According to r2SCAN+rVV10, Gd3AgO5 (R3m) has a magnetic moment of 0.00 μ_B/atom. According to r2SCAN+rVV10, trigonal Y2C6Sb (P-3m1) has a magnetic moment of 0.00 μ_B/atom. According to r2SCAN, monoclinic SiH3F3·H2O (P2_1) has a magnetic moment of 0.00 μ_B/atom. At the r2SCAN level, orthorhombic NiTa3B4H (Pmmm) shows a magnetic moment of 0.00 μ_B/atom.